Calculated properties

formula; system; theory; remark; result
non-crystalline In-Ga oxide of metal composition In:Ga = 1:1; "O atom (bonded to 2 In and 1 Ga; 3.45 Å from the defect) at an O vacancy holding one H (charge -1; as H on metal; the missing O was bonded to 1 In and 2 Ga; nearest metals Ga at 2.0 Å, Ga at 2.2 Å, In at 2.3 Å, In at 2.8 Å and In at 3.5 Å)"; HSE06 on r²SCAN geometries; "such values missed their lab check; a learned potential made the glass; metals trap two of the electrons, and in HSE06 such forms are almost never as stable as charge +1; includes a lasting rearrangement of the glass"; quadrupole coupling C_Q of ¹⁷O -4.61 MHz
amorphous In-Ga oxide (In:Ga = 1:5); O atom (bonded to 3 Ga at 1.86 to 1.89 Å), defect-free, quenched sample 5; HSE06 on r²SCAN geometries; "such values missed their lab check; a learned potential made the glass"; quadrupole coupling C_Q of ¹⁷O 5.63 MHz
non-crystalline In-Ga oxide of metal composition In:Ga = 2:1; O atom (bonded to 2 In and 1 Ga at 1.85 to 2.32 Å), pristine structure from quench run 4; HSE06 on r²SCAN geometries; "such values missed their lab check; a learned potential made the glass"; quadrupole coupling C_Q of ¹⁷O 5.02 MHz
non-crystalline In–Ga–Zn oxide with [In]:[Ga]:[Zn] = 1:2:1; "O atom (bonded to 2 Ga and 2 Zn; 2.77 Å from the defect) at an O vacancy (charge 0; the missing O was bonded to 2 Ga and 1 Zn; nearest metals Ga at 1.6 Å, Ga at 1.9 Å, Zn at 2.6 Å, Ga at 3.0 Å and Ga at 3.1 Å)"; HSE06 on r²SCAN geometries; "such values missed their lab check; a learned potential made the glass"; quadrupole coupling C_Q of ¹⁷O 1.86 MHz
non-crystalline In–Ga–Zn oxide with [In]:[Ga]:[Zn] = 2:1:2; O atom (bonded to 2 In and 2 Ga at 1.84 to 2.23 Å), pristine structure from quench run 6; HSE06 on r²SCAN geometries; "such values missed their lab check; a learned potential made the glass"; quadrupole coupling C_Q of ¹⁷O 2.47 MHz
amorphous In-Ga-Zn oxide (In:Ga:Zn = 1:3:6); "O atom (bonded to 1 Ga and 2 Zn; 3.12 Å from the defect) at an O vacancy holding one H (charge +1; as H on metal; the missing O was bonded to 1 Ga and 3 Zn; nearest metals Zn at 1.7 Å, Zn at 2.1 Å, Ga at 2.7 Å, Zn at 2.7 Å and Ga at 3.5 Å)"; LAK on r²SCAN geometries; "such values missed their lab check; a learned potential made the glass"; quadrupole coupling C_Q of ¹⁷O 3.36 MHz
amorphous In-Zn oxide (In:Zn = 1:1); "O atom (of a hydroxyl; neighbours Zn at 2.18 Å (which has 5 O), In at 2.24 Å (5 O), In at 2.25 Å (5 O); H at 0.986 Å; 0.99 Å from the defect) at interstitial H (charge +1; as a hydroxyl; nearest metals Zn at 2.3 Å, Zn at 2.3 Å, Zn at 2.6 Å, In at 2.6 Å and In at 2.8 Å)"; LAK on r²SCAN geometries; "such values missed their lab check; a learned potential made the glass"; "quadrupole coupling C_Q of ¹⁷O -4.79 MHz; field-gradient asymmetry η 0.58"
non-crystalline In–Ga–Zn oxide with [In]:[Ga]:[Zn] = 2:1:3; "O atom (neighbours In at 2.13 Å (which has 5 O), In at 2.16 Å (5 O), In at 2.23 Å (6 O), In at 2.27 Å (6 O); 2.84 Å from the defect) at an O vacancy (charge 0; the missing O was bonded to 1 In, 1 Ga and 1 Zn; nearest metals Ga at 1.7 Å, Zn at 1.7 Å, In at 2.2 Å, In at 3.0 Å and Zn at 3.3 Å)"; r2SCAN; "such values missed their lab check; a learned potential made the glass"; "quadrupole coupling C_Q of ¹⁷O 2.65 MHz; field-gradient asymmetry η 0.38"
amorphous Ga-Zn oxide (Ga:Zn = 1:2); O atom (bonded to 2 Ga and 1 Zn at 1.82 to 1.91 Å), defect-free, quenched sample 7; HSE06 on r²SCAN geometries; "such values missed their lab check; a learned potential made the glass"; quadrupole coupling C_Q of ¹⁷O 5.52 MHz
non-crystalline Ga-Zn oxide of metal composition Ga:Zn = 1:1; "O atom (bonded to 2 Ga and 1 Zn; to 2 Ga and 2 Zn without the defect; 2.03 Å from the defect) at an O vacancy (charge +2; the missing O was bonded to 2 Ga and 1 Zn; nearest metals Zn at 1.6 Å, Ga at 2.2 Å, Ga at 2.6 Å, Zn at 3.2 Å and Ga at 3.3 Å)"; r2SCAN; "such values missed their lab check; a learned potential made the glass; includes a lasting rearrangement of the glass"; "quadrupole coupling C_Q of ¹⁷O 5.63 MHz; field-gradient asymmetry η 0.59"
Ga₂O₃ in the amorphous state; O atom (bonded to 3 Ga at 1.82 to 1.93 Å) (the 3rd highest in coupling of 3 such), pristine structure from quench run 5; r2SCAN; "such values missed their lab check; a learned potential made the glass"; "quadrupole coupling C_Q of ¹⁷O 4.49 MHz; field-gradient asymmetry η 0.68"
amorphous In-Ga-Zn oxide (In:Ga:Zn = 3:1:1); "O atom (bonded to 3 In; 3.58 Å from the defect) at an O vacancy (charge +2; the missing O was bonded to 3 In and 1 Zn; nearest metals Zn at 2.1 Å, In at 2.3 Å, In at 2.4 Å, In at 2.6 Å and Ga at 3.8 Å)"; HSE06 on r²SCAN geometries; "such values missed their lab check; a learned potential made the glass"; quadrupole coupling C_Q of ¹⁷O 5.70 MHz
non-crystalline In–Ga–Zn oxide with [In]:[Ga]:[Zn] = 3:2:1; "O atom (bonded to 2 In and 2 Ga; 3.60 Å from the defect) at interstitial H (charge -1; as H on metal; nearest metals In at 1.8 Å, Ga at 2.4 Å, Ga at 2.9 Å, In at 2.9 Å and Zn at 3.0 Å)"; r2SCAN; "such values missed their lab check; a learned potential made the glass; usually not the lowest form at this charge"; "quadrupole coupling C_Q of ¹⁷O -2.26 MHz; field-gradient asymmetry η 0.29"
non-crystalline In-Zn oxide of metal composition In:Zn = 2:1; "O atom (bonded to 2 In and 2 Zn; 3.86 Å from the defect) at interstitial H (charge -1; as a hydroxyl; nearest metals In at 2.5 Å, Zn at 2.5 Å, In at 2.6 Å, In at 2.7 Å and In at 3.0 Å)"; r2SCAN; "such values missed their lab check; a learned potential made the glass; it may ionize in a larger cell; metals trap two of the electrons, and in HSE06 such forms are almost never as stable as charge +1"; "quadrupole coupling C_Q of ¹⁷O -3.01 MHz; field-gradient asymmetry η 0.07"
non-crystalline Ga-Zn oxide of metal composition Ga:Zn = 1:5; O atom (bonded to 4 Zn at 1.89 to 2.04 Å), pristine structure from quench run 4; HSE06 on r²SCAN geometries; "such values missed their lab check; a learned potential made the glass"; quadrupole coupling C_Q of ¹⁷O 2.06 MHz
amorphous In-Ga oxide (In:Ga = 3:1); O atom (bonded to 4 In at 2.07 to 2.29 Å), defect-free, quenched sample 8; r2SCAN; "such values missed their lab check; a learned potential made the glass"; "quadrupole coupling C_Q of ¹⁷O 2.16 MHz; field-gradient asymmetry η 0.31"
non-crystalline In–Ga–Zn oxide with [In]:[Ga]:[Zn] = 1:4:1; O atom (bonded to 2 Ga and 1 Zn at 1.83 to 1.98 Å), pristine structure from quench run 6; HSE06 on r²SCAN geometries; "such values missed their lab check; a learned potential made the glass"; quadrupole coupling C_Q of ¹⁷O 6.11 MHz
non-crystalline In-Ga oxide of metal composition In:Ga = 1:2; "O atom (bonded to 3 Ga; 3.32 Å from the defect) at interstitial H (charge +1; as a hydroxyl; nearest metals Ga at 2.5 Å, Ga at 2.6 Å, Ga at 2.8 Å, Ga at 2.9 Å and In at 3.1 Å)"; r2SCAN; "such values missed their lab check; a learned potential made the glass; includes a lasting rearrangement of the glass"; "quadrupole coupling C_Q of ¹⁷O 6.08 MHz; field-gradient asymmetry η 0.45"
amorphous In-Zn oxide (In:Zn = 5:1); O atom (bonded to 3 In at 2.06 to 2.12 Å), defect-free, quenched sample 7; r2SCAN; "such values missed their lab check; a learned potential made the glass"; "quadrupole coupling C_Q of ¹⁷O 5.31 MHz; field-gradient asymmetry η 0.32"
amorphous Ga-Zn oxide (Ga:Zn = 5:1); O atom (bonded to 2 Ga and 1 Zn at 1.84 to 1.92 Å), defect-free, quenched sample 7; r2SCAN; "such values missed their lab check; a learned potential made the glass"; "quadrupole coupling C_Q of ¹⁷O 6.50 MHz; field-gradient asymmetry η 0.46"
non-crystalline In–Ga–Zn oxide with [In]:[Ga]:[Zn] = 2:3:1; O atom (bonded to 3 In and 1 Zn at 1.95 to 2.21 Å), pristine structure from quench run 4; HSE06 on r²SCAN geometries; "such values missed their lab check; a learned potential made the glass"; quadrupole coupling C_Q of ¹⁷O -1.37 MHz
non-crystalline In–Ga–Zn oxide with [In]:[Ga]:[Zn] = 1:1:2; "O atom (bonded to 1 Ga and 2 Zn; 2.82 Å from the defect) at interstitial H (charge -1; as H on metal; nearest metals Zn at 1.6 Å, Zn at 1.9 Å, Ga at 2.5 Å, Zn at 2.6 Å and Ga at 3.0 Å)"; r2SCAN; "such values missed their lab check; a learned potential made the glass; usually not the lowest form at this charge"; "quadrupole coupling C_Q of ¹⁷O -3.07 MHz; field-gradient asymmetry η 0.89"
amorphous InGaZnO₄ cooled from the melt at 270 K/ps; "O atom (bonded to 1 In and 3 Zn; 3.70 Å from the defect) at an O vacancy with one H 4.0 Å away (charge -1; as H on metal; the missing O was bonded to 2 In and 1 Ga; the metals nearest to the vacant site are Zn at 1.7 Å, In at 2.0 Å, In at 2.5 Å, Zn at 3.0 Å and Ga at 3.5 Å)"; r2SCAN; "such values missed their lab check; a learned potential made the glass; it may ionize in a larger cell; metals trap two of the electrons, and in HSE06 such forms are almost never as stable as charge +1"; "quadrupole coupling C_Q of ¹⁷O 2.56 MHz; field-gradient asymmetry η 0.82"
non-crystalline In-Zn oxide of metal composition In:Zn = 1:2; "O atom (bonded to 2 In and 2 Zn; 2.84 Å from the defect) at an O vacancy holding one H (charge -1; as H on metal; the missing O was bonded to 2 In and 2 Zn; nearest metals Zn at 1.9 Å, In at 2.1 Å, Zn at 2.4 Å, In at 2.5 Å and Zn at 2.9 Å)"; r2SCAN; "such values missed their lab check; a learned potential made the glass; it may ionize in a larger cell; metals trap two of the electrons, and in HSE06 such forms are almost never as stable as charge +1; includes a lasting rearrangement of the glass"; "quadrupole coupling C_Q of ¹⁷O -2.09 MHz; field-gradient asymmetry η 0.39"
non-crystalline Ga-Zn oxide of metal composition Ga:Zn = 2:1; "O atom (bonded to 2 Ga and 1 Zn; 3.02 Å from the defect) at an O vacancy with one H 4.1 Å away (charge -1; as H on metal; the missing O was bonded to 2 Ga and 1 Zn; the metals nearest to the vacant site are Zn at 1.3 Å, Ga at 1.4 Å, Ga at 2.5 Å, Ga at 3.3 Å and Ga at 3.7 Å)"; r2SCAN; "such values missed their lab check; a learned potential made the glass; metals trap two of the electrons; includes a lasting rearrangement of the glass"; "quadrupole coupling C_Q of ¹⁷O 5.62 MHz; field-gradient asymmetry η 0.41"
non-crystalline In–Ga–Zn oxide with [In]:[Ga]:[Zn] = 2:1:1; "O atom (bonded to 2 In and 1 Ga; 3.22 Å from the defect) at an O vacancy with one H 2.9 Å away (charge -1; as H on metal; the missing O was bonded to 2 In, 1 Ga and 1 Zn; the metals nearest to the vacant site are Ga at 1.6 Å, In at 1.9 Å, Zn at 2.3 Å, In at 2.3 Å and Zn at 3.0 Å)"; HSE06 on r²SCAN geometries; "such values missed their lab check; a learned potential made the glass; it may ionize in a larger cell; metals trap two of the electrons, and in HSE06 such forms are almost never as stable as charge +1"; quadrupole coupling C_Q of ¹⁷O 5.15 MHz
non-crystalline In–Ga–Zn oxide with [In]:[Ga]:[Zn] = 5:1:3; O atom (bonded to 3 In and 1 Zn at 2.00 to 2.25 Å), pristine structure from quench run 5; HSE06 on r²SCAN geometries; "such values missed their lab check; a learned potential made the glass"; quadrupole coupling C_Q of ¹⁷O 5.05 MHz
In₂O₃ in the amorphous state; "O atom (bonded to 4 In; 2.65 Å from the defect) at interstitial H (charge -1; as H on metal; nearest metals In at 1.9 Å, In at 2.0 Å, In at 2.8 Å, In at 3.0 Å and In at 3.3 Å)"; r2SCAN; "such values missed their lab check; a learned potential made the glass; usually not the lowest form at this charge"; "quadrupole coupling C_Q of ¹⁷O 2.49 MHz; field-gradient asymmetry η 0.12"